Calculated properties

xenotime-type ScPO₄, biaxially strained by -0.5% in the (001) plane; rSCAN (remark: doubtful); conduction-band effective mass 2.55 m0
monoclinic Cd₂Zn₃Se₂Te₃ (space group No. 8); r2SCAN; conduction-band effective mass 0.10 m0
monoclinic In₂GaAlO₆ (space group No. 8); PBEsol; conduction-band effective mass 0.21 m0
tetragonal RbPbI₂Br (space group No. 123); LDA; conduction-band effective mass 0.17 m0
kesterite MgCu₂SnS₄, [001] axis strained by +1.5%, remaining dimensions unchanged; PBE+D3(BJ); conduction-band effective mass 0.12 m0
monoclinic Cd₃Ga₂SnO₈ (space group No. 8), biaxially strained by +1.2% in the (001) plane; PBE+D3(BJ); conduction-band effective mass 0.16 m0
Sr2HfGeO6 (space group Fm-3m); WC; conduction-band effective mass 0.36 m0
monoclinic Mg₃Zn₅Te₈ (space group No. 6); r2SCAN; conduction-band effective mass 0.15 m0
KSrCO3F (space group P-6m2); PBE; conduction-band effective mass 0.61 m0
rhombohedral AgBiPI (space group No. 160); r2SCAN+D4; conduction-band effective mass 0.27 m0
rhombohedral ScInO₃ (space group No. 161); r2SCAN; conduction-band effective mass 0.40 m0
monoclinic Ga₆AlAs₆Sb (space group No. 8), biaxially strained by -1.6% in the (001) plane; PBEsol; conduction-band effective mass 0.03 m0